First-principles data

Task: estimate the r2SCAN meta-GGA result for BaGeO2 (R-3m).
Answer: calculated density 4.69 g/cm3, ΔE vs. competing phases 301 meV/atom and cohesive energy (E_coh) 4.98 eV atom⁻¹

Q: What does r2SCAN meta-GGA give for orthorhombic Zn₂La₂BN₃ (Pmmn)?
A: The calculated density is 6.41 g/cm3, the ΔE vs. competing phases is 237 meV/atom, the cohesive energy (E_coh) is 4.88 eV atom⁻¹ and the total DOS at the Fermi energy is 0.14 per eV per atom.

Task: estimate the r2SCAN meta-GGA result for GeSiS4 (I-4).
Answer: calculated density 2.72 g/cm3, ΔE vs. competing phases 9 meV/atom and cohesive energy (E_coh) 3.97 eV atom⁻¹

Task: estimate the r2SCAN meta-GGA result for Li2PO3F (R-3).
Answer: calculated density 2.31 g/cm3, ΔE vs. competing phases 32 meV/atom and cohesive energy (E_coh) 4.91 eV atom⁻¹